DFT results

Q: What does rev-vdW-DF2 give for SiH2I2* → SiH2I* + I* on the Si/Ti-terminated C54-TiSi2(131) surface (lattice parameters a < b < c) (remark: it probably has a faster way to split)?
A: The I–Si distance in the transition state, breaking bond is 3.33 Å, the modulus of the imaginary harmonic frequency of the transition structure on a rigid slab is 31 1/cm, the net Bader charge on the adsorbate in the activated complex is -0.87 e and the ZPE difference between transition state and initial state is 0.00 eV.